Simulation summary

1. U3ZnK4N8 (R-3m, rhombohedral): r2SCAN+SOC spin splitting ΔEVB 0.00 meV, spin-splitting coefficient αVB 0.00 eV Å, spin-splitting energy ΔE (CB) 0.00 meV, k-linear conduction-band spin-splitting coefficient 0.00 eV Å
2. InLa3S6 (Cmc21, orthorhombic): r2SCAN+SOC spin splitting ΔEVB 14 meV, spin-splitting coefficient αVB 0.08 eV Å, spin-splitting energy ΔE (CB) 1 meV